DFT results

## KSrSiTe3 (C2/m, monoclinic), (001) slab
r2SCAN results
ionization potential (IP): 3.25 eV

## AgCr2F7 (Pnma, orthorhombic), (010) slab
r2SCAN results
ionization potential (IP): 5.60 eV

## Ba4PtO6 (R-3c, rhombohedral), (11-20) slab
r2SCAN results
ionization potential (IP): 2.68 eV

## PbSn3Nb4O12F4 (P-1, triclinic), (100) slab
r2SCAN+rVV10 results
ionization potential (IP): 6.59 eV